Computed values

formula & symmetry & functional & result \\
\hline
AgInSiS4 & I-4, tetragonal & r²SCAN & shear modulus 14.8 GPa; Young's modulus 39.3 GPa; Poisson ratio 0.33; density 3.71 g/cm³; hydrostatic bulk modulus 37.2 GPa; universal anisotropy index 1.1 \\
Ba4Bi5As2 & P2/m, monoclinic & r2SCAN+rVV10 & nearest neighbours (As–As) 2.47 Å; nearest neighbours (Bi–As) 3.16 Å; nearest neighbours (Bi–Bi) 3.20 Å; nearest neighbours (Ba–As) 3.46 Å \\